At the HSE06 on r2SCAN geometries level, a Ga atom (bonded to 4 O at 1.83 to 1.88 Å) (the higher in coupling of 2 such) in non-crystalline In-Ga oxide of metal composition In:Ga = 1:1 (defect-free, quenched sample 4) (remark: such values missed their lab check; a learned potential made the glass) shows a ⁷¹Ga quadrupolar coupling constant C_Q of 18.7 MHz.

At the HSE06 on r2SCAN geometries level, a Ga atom (bonded to 4 O at 1.82 to 1.94 Å) in a-InGaZnO4 obtained at a quenching rate of 270 K ps⁻¹ (defect-free, quenched sample 7) (remark: such values missed their lab check; a learned potential made the glass) shows a ⁷¹Ga quadrupolar coupling constant C_Q of 18.9 MHz.

At the HSE06 on r2SCAN geometries level, a Ga atom (bonded to 4 O; 3.79 Å from the defect) at an O vacancy holding two H (charge 0; as two H on metals; the missing O was bonded to 3 Ga; nearest metals Ga at 1.8 Å, Ga at 1.8 Å, Ga at 2.5 Å, Ga at 3.1 Å and Ga at 3.5 Å) in Ga2O3 with an amorphous structure (remark: such values missed their lab check; a learned potential made the glass; the sign means little, as η is near 1) shows a ⁷¹Ga quadrupolar coupling constant C_Q of -12.8 MHz.

According to LAK on r2SCAN geometries, a Ga atom (with a share of the trapped electrons; neighbours O at 1.89, 1.91 and 1.94 Å; nearest metal Zn at 2.93 Å; 2.48 Å from the defect) at interstitial H (charge -1; as a hydroxyl; nearest metals Ga at 2.5 Å, In at 2.5 Å, In at 2.6 Å, In at 2.7 Å and Zn at 2.8 Å) in amorphous In-Ga-Zn oxide (In:Ga:Zn = 1:1:4) (remark: such values missed their lab check; a learned potential made the glass; it may ionize in a larger cell; metals trap two of the electrons, and in HSE06 such forms are almost never as stable as charge +1; includes a lasting rearrangement of the glass) has a ⁷¹Ga quadrupolar coupling constant C_Q of -11.8 MHz and an EFG asymmetry parameter η of 0.49.

At the HSE06 on r2SCAN geometries level, a Ga atom (bonded to 4 O; 3.89 Å from the defect) at an O vacancy holding one H (charge -1; as H on metal; the missing O was bonded to 1 In, 1 Ga and 1 Zn; nearest metals In at 2.2 Å, In at 2.6 Å, Ga at 3.3 Å, Zn at 3.6 Å and Ga at 3.8 Å) in amorphous multicomponent oxide with In, Ga and Zn cations in a mole ratio of 2:1:1 (remark: such values missed their lab check; a learned potential made the glass; it may ionize in a larger cell; metals trap two of the electrons, and in HSE06 such forms are almost never as stable as charge +1; includes a lasting rearrangement of the glass) shows a ⁷¹Ga quadrupolar coupling constant C_Q of -20.3 MHz.

According to LAK on r2SCAN geometries, a Ga atom (bonded to 4 O; 2.70 Å from the defect) at an O vacancy (charge +2; the missing O was bonded to 2 In, 1 Ga and 1 Zn; nearest metals Zn at 2.0 Å, In at 2.3 Å, In at 2.4 Å, Ga at 2.5 Å and Ga at 2.7 Å) in amorphous multicomponent oxide with In, Ga and Zn cations in a mole ratio of 4:2:3 (remark: such values missed their lab check; a learned potential made the glass; the sign means little, as η is near 1) has a ⁷¹Ga quadrupolar coupling constant C_Q of -10.8 MHz.

According to r2SCAN with semicore states, a Ga atom (bonded to 5 O at 1.89 to 2.06 Å) in non-crystalline In-Ga oxide of metal composition In:Ga = 1:2 (defect-free, quenched sample 1) (remark: such values missed their lab check; a learned potential made the glass) has a ⁷¹Ga quadrupolar coupling constant C_Q of -22.2 MHz.

At the r2SCAN level, a Ga atom (with a share of the trapped electrons; neighbours O at 1.87, 1.92 and 1.92 Å; nearest metal Zn at 2.56 Å; 1.68 Å from the defect) at an O vacancy (charge 0; the missing O was bonded to 1 In, 1 Ga and 2 Zn; nearest metals Ga at 1.7 Å, Zn at 1.7 Å, Zn at 1.9 Å, In at 2.8 Å and Ga at 3.5 Å) in amorphous multicomponent oxide with In, Ga and Zn cations in a mole ratio of 1:3:6 (remark: such values missed their lab check; a learned potential made the glass; the sign means little, as η is near 1) shows a ⁷¹Ga quadrupolar coupling constant C_Q of 18.5 MHz and an EFG asymmetry parameter η of 0.95.

According to r2SCAN, a Ga atom (bonded to 4 O at 1.82 to 1.86 Å) in amorphous multicomponent oxide with In, Ga and Zn cations in a mole ratio of 1:3:2 (defect-free, quenched sample 5) (remark: such values missed their lab check; a learned potential made the glass) has a ⁷¹Ga quadrupolar coupling constant C_Q of 16.3 MHz and an EFG asymmetry parameter η of 0.69.

According to r2SCAN, a Ga atom (bonded to 5 O; 1.96 Å from the defect) at an O vacancy (charge +2; the missing O was bonded to 2 Ga and 1 Zn; nearest metals Ga at 2.0 Å, Zn at 2.4 Å, Ga at 2.9 Å, Ga at 3.0 Å and Ga at 3.1 Å) in non-crystalline Ga-Zn oxide of metal composition Ga:Zn = 5:1 (remark: such values missed their lab check; a learned potential made the glass; includes a lasting rearrangement of the glass) has a ⁷¹Ga quadrupolar coupling constant C_Q of -14.0 MHz and an EFG asymmetry parameter η of 0.79.

At the LAK on r2SCAN geometries level, a Ga atom (bonded to 5 O at 1.88 to 2.04 Å) in amorphous In-Ga-Zn oxide (In:Ga:Zn = 1:2:1) (defect-free, quenched sample 2) (remark: such values missed their lab check; a learned potential made the glass) shows a ⁷¹Ga quadrupolar coupling constant C_Q of 7.7 MHz.

According to LAK on r2SCAN geometries, a Ga atom (bonded to 4 O; 2.28 Å from the defect) at an O vacancy (charge +2; the missing O was bonded to 3 Ga; nearest metals Ga at 2.0 Å, Ga at 2.2 Å, Ga at 2.3 Å, Ga at 3.2 Å and Ga at 3.9 Å) in non-crystalline In-Ga oxide of metal composition In:Ga = 1:5 (remark: such values missed their lab check; a learned potential made the glass) has a ⁷¹Ga quadrupolar coupling constant C_Q of -32.2 MHz.

According to r2SCAN, a Ga atom (bonded to 4 O; 3.14 Å from the defect) at an O vacancy (charge +2; the missing O was bonded to 1 In and 2 Ga; nearest metals Ga at 2.3 Å, Ga at 2.4 Å, In at 2.4 Å, Ga at 3.1 Å and Ga at 3.1 Å) in amorphous In-Ga oxide (In:Ga = 2:1) (remark: such values missed their lab check; a learned potential made the glass; the structure isn't a minimum in HSE06; includes a lasting rearrangement of the glass) has a ⁷¹Ga quadrupolar coupling constant C_Q of -7.2 MHz and an EFG asymmetry parameter η of 0.66.

According to r2SCAN, a Ga atom (bonded to 4 O; 2.68 Å from the defect) at interstitial H (charge -1; as a hydroxyl; nearest metals Zn at 2.4 Å, Zn at 2.5 Å, Zn at 2.5 Å, Ga at 2.7 Å and In at 2.8 Å) in amorphous multicomponent oxide with In, Ga and Zn cations in a mole ratio of 5:1:6 (remark: such values missed their lab check; a learned potential made the glass; it may ionize in a larger cell; metals trap two of the electrons, and in HSE06 such forms are almost never as stable as charge +1; includes a lasting rearrangement of the glass) has a ⁷¹Ga quadrupolar coupling constant C_Q of 18.8 MHz and an EFG asymmetry parameter η of 0.59.

According to LAK on r2SCAN geometries, a Ga atom (bonded to 4 O at 1.78 to 1.91 Å) in amorphous multicomponent oxide with In, Ga and Zn cations in a mole ratio of 3:2:1 (defect-free, quenched sample 2) (remark: such values missed their lab check; a learned potential made the glass) has a ⁷¹Ga quadrupolar coupling constant C_Q of -24.8 MHz.

At the HSE06 on r2SCAN geometries level, a Ga atom (bonded to 4 O; 3.71 Å from the defect) at an O vacancy (charge 0; the missing O was bonded to 3 In; nearest metals In at 1.8 Å, In at 1.9 Å, In at 2.5 Å, In at 3.2 Å and Zn at 3.5 Å) in amorphous multicomponent oxide with In, Ga and Zn cations in a mole ratio of 2:1:2 (remark: such values missed their lab check; a learned potential made the glass) shows a ⁷¹Ga quadrupolar coupling constant C_Q of -18.9 MHz.

At the HSE06 on r2SCAN geometries level, a Ga atom (bonded to 4 O; 3.85 Å from the defect) at an O vacancy (charge +2; the missing O was bonded to 1 Ga and 2 Zn; nearest metals Zn at 2.3 Å, Zn at 2.6 Å, Zn at 2.7 Å, Zn at 2.7 Å and Ga at 3.1 Å) in non-crystalline Ga-Zn oxide of metal composition Ga:Zn = 1:5 (remark: such values missed their lab check; a learned potential made the glass; includes a lasting rearrangement of the glass) shows a ⁷¹Ga quadrupolar coupling constant C_Q of 11.5 MHz.

At the LAK on r2SCAN geometries level, a Ga atom (bonded to 4 O; to 5 O without the defect; 2.44 Å from the defect) at an O vacancy holding one H (charge +1; as H on metal; the missing O was bonded to 1 In and 2 Ga; nearest metals Ga at 2.0 Å, In at 2.0 Å, Ga at 2.4 Å, Ga at 3.5 Å and Zn at 3.5 Å) in amorphous multicomponent oxide with In, Ga and Zn cations in a mole ratio of 2:3:1 (remark: such values missed their lab check; a learned potential made the glass; the sign means little, as η is near 1) shows a ⁷¹Ga quadrupolar coupling constant C_Q of 13.5 MHz.

At the r2SCAN level, a Ga atom (bonded to 4 O; 3.76 Å from the defect) at an O vacancy (charge 0; the missing O was bonded to 1 In, 1 Ga and 2 Zn; nearest metals Zn at 1.8 Å, Ga at 2.1 Å, In at 2.5 Å, Zn at 2.6 Å and Zn at 2.9 Å) in amorphous multicomponent oxide with In, Ga and Zn cations in a mole ratio of 1:1:2 (remark: such values missed their lab check; a learned potential made the glass) shows a ⁷¹Ga quadrupolar coupling constant C_Q of -12.0 MHz and an EFG asymmetry parameter η of 0.72.

At the LAK on r2SCAN geometries level, a Ga atom (neighbours O at 1.88, 1.92, 1.94 and 2.11 Å; H at 1.67 Å; nearest metal In at 3.00 Å; 1.67 Å from the defect) at an O vacancy holding one H (charge -1; as H on metal; the missing O was bonded to 3 In and 1 Ga; nearest metals In at 2.0 Å, Ga at 2.1 Å, In at 2.5 Å, In at 3.3 Å and In at 3.6 Å) in non-crystalline In-Ga oxide of metal composition In:Ga = 3:1 (remark: such values missed their lab check; a learned potential made the glass; it may ionize in a larger cell; metals trap two of the electrons, and in HSE06 such forms are almost never as stable as charge +1; includes a lasting rearrangement of the glass) shows a ⁷¹Ga quadrupolar coupling constant C_Q of -16.0 MHz and an EFG asymmetry parameter η of 0.73.

At the r2SCAN level, a Ga atom (bonded to 4 O at 1.82 to 1.91 Å) in non-crystalline Ga-Zn oxide of metal composition Ga:Zn = 1:2 (defect-free, quenched sample 2) (remark: such values missed their lab check; a learned potential made the glass) shows a ⁷¹Ga quadrupolar coupling constant C_Q of 22.8 MHz and an EFG asymmetry parameter η of 0.70.